Crystal & Space group & Case & Method & ¹¹⁵In nuclear quadrupole coupling constant [MHz] & Voronoi spin population of the atom [electrons] \\
\hline
bixbyite In2O3 & Ia-3 & Os on In's site, charge +1, spin 1, on the In site with 6 O at a mean 2.18 Å, about Ci symmetry, nucleus: In with 6 O at 2.13 to 2.24 Å, 3.36 Å from the atom with the most spin, mean of 2 alike & PBEsol on HSE06 geometries & 136 & -0.003 \\